Simulation summary

r²SCAN run on Sc4Ni2PdAg (space group R-3m) finished: plasma energy = 5.09 eV, √⟨v_F²⟩ = 5.23 ×10⁵ m/s, resistivity–mean free path product (ρλ) = 10.4 ×10⁻¹⁶ Ω m², smallest principal plasma frequency = 4.97 eV, largest intraband plasma frequency = 5.15 eV, resistivity–mean free path product along the best axis = 10.1 ×10⁻¹⁶ Ω m²
r²SCAN run on Sn5La2 (space group Cmmm) finished: plasma energy = 3.37 eV, √⟨v_F²⟩ = 5.81 ×10⁵ m/s, resistivity–mean free path product (ρλ) = 27.5 ×10⁻¹⁶ Ω m², smallest principal plasma frequency = 2.44 eV, largest intraband plasma frequency = 3.85 eV, resistivity–mean free path product along the best axis = 22.2 ×10⁻¹⁶ Ω m²
r²SCAN run on Au2Pd6Sb (space group C2/m) finished: plasma energy = 3.91 eV, √⟨v_F²⟩ = 4.19 ×10⁵ m/s, resistivity–mean free path product (ρλ) = 15.1 ×10⁻¹⁶ Ω m², smallest principal plasma frequency = 3.61 eV, largest intraband plasma frequency = 4.27 eV, resistivity–mean free path product along the best axis = 13.2 ×10⁻¹⁶ Ω m²
r²SCAN run on Zr2ScY (space group Amm2) finished: plasma energy = 3.28 eV, √⟨v_F²⟩ = 3.38 ×10⁵ m/s, resistivity–mean free path product (ρλ) = 16.2 ×10⁻¹⁶ Ω m², smallest principal plasma frequency = 2.97 eV, largest intraband plasma frequency = 3.59 eV, resistivity–mean free path product along the best axis = 12.2 ×10⁻¹⁶ Ω m²